Computed values

crystal; symmetry; system; functional; result
CaZrO3; R-3c; gap: G0W0; the Bethe-Salpeter equation (on r2SCAN's bands); "BSE-calculated electron–hole binding energy of the lowest-lying spin-singlet exciton 0.445 eV; energy separation from S1 to the first bright excitonic state 0.000 meV; E(first non-dark singlet) − E(S1) 0.000 meV; total oscillator strength density of the lowest-lying bright exciton 0.74 per nm³; polarization-maximized oscillator strength of the lowest bright excitonic transition 2.2 per nm³; exciton singlet–triplet splitting 73.7 meV"
CaO₂; #142; gap: G0W0; the Bethe-Salpeter equation (on r2SCAN's bands); "BSE-calculated electron–hole binding energy of the lowest-lying spin-singlet exciton 2.362 eV; E(first non-dark singlet) − E(S1) 10 meV; exciton singlet–triplet splitting 1079.8 meV"
Sc2Si2O7; P43212; gap: G0W0; the Bethe-Salpeter equation (on r2SCAN's bands); "BSE-calculated electron–hole binding energy of the lowest-lying spin-singlet exciton 1.220 eV; energy separation from S1 to the first bright excitonic state 41 meV; E(first non-dark singlet) − E(S1) 0.000 meV; exciton singlet–triplet splitting 176.1 meV"
PbHfCl₆; #84; -; the Bethe-Salpeter equation (on r2SCAN's bands); "BSE-calculated electron–hole binding energy of the lowest-lying spin-singlet exciton 1.104 eV; exciton singlet–triplet splitting 71.5 meV; polarization-maximized oscillator strength of the lowest bright excitonic transition 4.9 per nm³; total oscillator strength density of the lowest-lying bright exciton 1.64 per nm³; E(first non-dark singlet) − E(S1) 147 meV; energy separation from S1 to the first bright excitonic state 147 meV"
SbAsO₄; #11; -; the Bethe-Salpeter equation (on r2SCAN's bands); "BSE-calculated electron–hole binding energy of the lowest-lying spin-singlet exciton 0.682 eV; energy separation from S1 to the first bright excitonic state 0.000 meV; E(first non-dark singlet) − E(S1) 0.000 meV; total oscillator strength density of the lowest-lying bright exciton 4.98 per nm³; polarization-maximized oscillator strength of the lowest bright excitonic transition 14.9 per nm³; exciton singlet–triplet splitting 460.7 meV"
In₂Sb(PF₆)₂Cl₃; #1; gap: G0W0; the Bethe-Salpeter equation (on r2SCAN's bands); "BSE-calculated electron–hole binding energy of the lowest-lying spin-singlet exciton 1.715 eV; energy separation from S1 to the first bright excitonic state 441 meV; E(first non-dark singlet) − E(S1) 0.000 meV; total oscillator strength density of the lowest-lying bright exciton 0.53 per nm³; polarization-maximized oscillator strength of the lowest bright excitonic transition 1.6 per nm³; exciton singlet–triplet splitting 1015.9 meV"
MgGaAlSiN₄; #7; -; the Bethe-Salpeter equation (on r2SCAN's bands); "BSE-calculated electron–hole binding energy of the lowest-lying spin-singlet exciton 0.202 eV; energy separation from S1 to the first bright excitonic state 0.000 meV; E(first non-dark singlet) − E(S1) 0.000 meV; total oscillator strength density of the lowest-lying bright exciton 0.55 per nm³; polarization-maximized oscillator strength of the lowest bright excitonic transition 1.7 per nm³"
Ba₃Sn₂O₆; #161; gap: G0W0; the Bethe-Salpeter equation (on r2SCAN's bands); "BSE-calculated electron–hole binding energy of the lowest-lying spin-singlet exciton 0.620 eV; energy difference ΔE between the lowest bright exciton and the lowest singlet state 0.000 meV; E(first non-dark singlet) − E(S1) 0.000 meV; total oscillator strength density of the lowest-lying bright exciton 0.62 per nm³; polarization-maximized oscillator strength of the lowest bright excitonic transition 0.9 per nm³; exciton singlet–triplet splitting 616.2 meV"
SrCaBr2F2; P4mm; -; the Bethe-Salpeter equation (on r2SCAN's bands); "BSE-calculated electron–hole binding energy of the lowest-lying spin-singlet exciton 0.671 eV; energy separation from S1 to the first bright excitonic state 81 meV; E(first non-dark singlet) − E(S1) 28 meV; total oscillator strength density of the lowest-lying bright exciton 5.20 per nm³; polarization-maximized oscillator strength of the lowest bright excitonic transition 7.8 per nm³; exciton singlet–triplet splitting 115.5 meV"
K₂(NO₃)(N₃); #26; -; the Bethe-Salpeter equation (on r2SCAN's bands); "BSE-calculated electron–hole binding energy of the lowest-lying spin-singlet exciton 2.972 eV; E(first non-dark singlet) − E(S1) 2528 meV; exciton singlet–triplet splitting 412.5 meV"
BaScInWO₆; #216; -; the Bethe-Salpeter equation (on r2SCAN's bands); "BSE-calculated electron–hole binding energy of the lowest-lying spin-singlet exciton 0.292 eV; exciton singlet–triplet splitting 112.6 meV; polarization-maximized oscillator strength of the lowest bright excitonic transition 0.4 per nm³; total oscillator strength density of the lowest-lying bright exciton 0.43 per nm³; E(first non-dark singlet) − E(S1) 136 meV; energy difference ΔE between the lowest bright exciton and the lowest singlet state 136 meV"
BaCu2O4; Fmmm; -; the Bethe-Salpeter equation (on r2SCAN's bands); "BSE-calculated electron–hole binding energy of the lowest-lying spin-singlet exciton 1.470 eV; exciton singlet–triplet splitting 612.7 meV; polarization-maximized oscillator strength of the lowest bright excitonic transition 0.3 per nm³; total oscillator strength density of the lowest-lying bright exciton 0.09 per nm³; E(first non-dark singlet) − E(S1) 954 meV; energy separation from S1 to the first bright excitonic state 954 meV"